Simulation summary

Calculations on a Pca2_1 Hf$_{0.5}$Zr$_{0.5}$O$_2$ (100) slab in vacuum (6 cation layers) (polarization along c, alternating Hf and Zr planes, each surface with 1 × (3 O → 2 N) per 26 Å²) with one-shot HSE06 on r2SCAN+rVV10 orbitals and geometries (remark: not checked against measurements; the bare film is only metastable) yield a formation energy from the clean slab per 2 N substituted for 3 O (NH$_3$ consumed, H$_2$O released, negative if exothermic) of 4.880 eV and a change in ionization potential relative to the bare film (from the bulk VBM, averaged over both surfaces) of 0.21 eV.

Calculations on a Pca2_1 ZrO$_2$ (001) slab in vacuum (12 cation layers) (polarization along c, 1 OH⁻ adsorbed on the positive surface and 1 H⁺ on the negative surface per 27 Å² cell) with one-shot HSE06 on r2SCAN+rVV10 orbitals and geometries (remark: not checked against measurements; rough, as the bare film leaves this phase) yield a formation energy per pair of surface charges from the clean film and H$_2$O (negative when energetically favoured) of -0.546 eV.

Calculations on a Pca2_1 HfO$_2$ (101) slab in vacuum (4 cation layers) (polarization along c, 1 OH⁻ adsorbed on the positive surface and 1 H⁺ on the negative surface per 36 Å² cell) with r2SCAN on r2SCAN+rVV10 geometries (remark: not checked against measurements; the bare film is only metastable) yield a formation energy per pair of surface charges from the clean film and H$_2$O (negative when energetically favoured) of -2.902 eV.